wurtzite AlN alloyed with Zn and Ti at 16.7% and 16.7% of the cation sites, respectively, (0001) layer, +3% biaxial strain, one quasi-random Al₃₂Zn₈Ti₈N₄₈ structure, lowest polarization-inversion path found with no constraint on the path, 48 formula units; HSE06 on r2SCAN+rVV10 geometries (remark: not checked against measurements); switching barrier E_b: 65.0 meV per formula unit
neutral Mo–O bond hydrolysis in MoO₂(OH)–OMoO₂OH (MoO₃ cluster model) in water, hydrolysis in pure water, 3 additional explicit water molecules; r2SCAN-D4/SMD//B3LYP-D4 (remark: this method missed its lab check; the metal has fewer neighbors than in many solids, so may react far more easily than its film; the metal may hold too few waters; ωB97M-V's barriers on metals are below measured ones; forms with a further bridge, which can be much lower, were left out); Δ‡G at 25 °C (greatest increase from the reactants or any preceding local minimum): 24.6 kJ/mol; log10 of the pseudo-first-order Eyring rate constant per bond in s⁻¹ at 25 °C in pure water: 8.5
short-circuited Ru(0001)/HfO₂(111)/Ru(0001) capacitor with a polar Pca2_1 film, 6 cation planes thick, hcp Ru strained to fit the film, abrupt single-domain model, polarization counted from cubic fluorite, with 1/2 O added and 1/2 H added for each outermost cation at its top interface, polarized toward the top interface; r2SCAN+rVV10 (remark: the same calculation in HSE06 missed its lab check); Φ_n (P pointing away from the interface): 2.16 eV; n-type Schottky barrier with polarisation pointing towards the interface: 2.39 eV; p-type Schottky barrier with polarisation pointing away from the interface: 2.81 eV; hole SBH at the interface on the head side of the polarization vector: 2.58 eV
Ga on As's site near the interface of HfO2 on GaAs(110), 3.1 Å into the GaAs from interface 1, the upper (110) face of GaAs against HfO2, at a site bonded to 4 Ga; hybrid DFT (HSE06) (remark: one site in one model; a metastable level; includes a wider rearrangement of the stack; not converged with the cell's size; this method missed its lab check); (+2/+1) charge transition level above the VBM of GaAs: 0.24 eV; trap level (+2/+1) below E_C of GaAs: 1.01 eV; E(+2/+1) − E_V, with E_V of amorphous HfO₂: 3.69 eV; thermodynamic transition level (+2/+1), energy below the conduction band minimum of amorphous HfO₂: 1.86 eV
baddeleyite-type hafnium(IV) oxide, tin incorporated on the hafnium sublattice neighboring barium incorporated on the hafnium sublattice, charge -1, spin 1/2, about C1 symmetry, nucleus: Hf with 7 O at 2.02 to 2.32 Å, 2.11 Å from the atom with the most spin; PBEsol on HSE06 geometries; Voronoi atomic spin population ρ: 0.002 electrons
dinickel silicide (space group Pnma, orthorhombic), lanthanum diffusion by exchange with a vacancy, Ni-site species + V_Ni pair, cell setting b < a < c, chemical-potential range cut off by elemental precipitation or spontaneous vacancies, stability against other compounds not imposed; PBEsol on r2SCAN geometries (remark: the same calculation in r2SCAN missed its lab check; the whole cell distorts, so it may depend on the cell's size; diffusion in real samples may be far faster); activation energy of diffusion with equilibrium vacancies, Ni-rich: 2.10 eV; activation energy of diffusion with equilibrium vacancies, Si-rich: 1.17 eV
gas-phase dissociative ionization e⁻ + Si(OMe)3(Me-amd) → Si(OMe)3 + Me-amd⁺ (rearranged) + 2 e⁻, Me-amd: N,N'-dimethylacetamidinato; ωB97M-V//ωB97X-D3(BJ) (remark: not checked against measurements); thermochemical threshold E_th(0 K): 12.69 eV
reaction Ni(iPr-amd)2* → Ni(CH3CH(CH2)NC(CH3)NCH(CH3)CH3)(iPr-amd)* + H* on Al/Ni-terminated NiAl(110) precovered with 8.5 H per nm², 1.64 nm² cell, iPr-amd: N,N'-diisopropylacetamidinate; harmonic transition-state theory on rev-vdW-DF2 (remark: this method missed its lab check on clean surfaces' barriers; the barrier may be too low, as DFT didn't follow the whole path; may be too fast, as any rise to the separated fragments isn't counted); base-10 logarithm of the forward reaction rate constant in s⁻¹ at 200 °C: 2.1
WF₆ adsorbate on a bare m-ZrO₂(001) slab, coverage 0.93 per nm², reacted: split into WOF4 (with O from the surface, on O and Zr) and 2 × F (on Zr), 2 W-F bonds opened; ωB97M-V//r2SCAN+rVV10 (remark: not checked against measurements; the surface is metastable, as it has a lower form; other products may be lower); energy of reactive adsorption from the gas phase, negative for exothermic adsorption: -5.76 eV
dissociation of adsorbed CH₂NH₂ into adsorbed CHNH₂ and H on Pt(111); r2SCAN+rVV10//rev-vdW-DF2 (remark: the same calculation in rev-vdW-DF2 missed its lab check); transition-state energy relative to the adsorbed reactant: 0.73 eV
4H-carborundum (space group P6₃mc, hexagonal), vanadium incorporated on the silicon sublattice neighboring boron incorporated on the carbon sublattice, 4H polytype, charge -1, spin 1/2, on the quasi-cubic site of C and the quasi-cubic site of Si, about Cs symmetry, nucleus: Si with 4 C at 1.85 to 1.89 Å, 3.1 Å from the atom with the most spin, mean of 2 alike; hybrid DFT (HSE06) (remark: a mean over unlike nuclei or directions; sensitive to the k-mesh); Voronoi atomic spin population ρ: 0.008 electrons; PAW-sphere s spin population of the atom: 0.003 electrons; PAW-sphere p spin population of the atom: 0.004 electrons
Mg/Nb-substituted SrZrO₃ in the perovskite structure (1 Zr-site Mg and 2 Zr-site Nb per 8 f.u.), lowest-energy config. found, stress = 0, SG P1̄; DFT-PBEsol (remark: not checked against measurements); wavenumber of the lowest-lying optic mode at the Brillouin-zone centre (40-atom cell, no LO–TO splitting): 67 1/cm; highest zone-centre optical phonon frequency in the 40-atom cell without LO-TO splitting: 796 1/cm